Simulation summary

[r²SCAN+rVV10//rev-vdW-DF2] the reaction Al(CH3)3* + RhCl(CO)2* → Al(CH3)3Cl* + Rh(CO)2* on Rh(100) (remark: the same calculation in rev-vdW-DF2 missed its lab check; DFT didn't follow the whole path; the top lies below the separated reactants or products): E_act vs. separately adsorbed reactants = -0.08 eV
[RPBE//rev-vdW-DF2] the reaction acac* + O* → CH3C(O)CHC(CH2)O* + OH* on Ir(100), acac: acetylacetonate: E_act vs. separately adsorbed reactants = 0.92 eV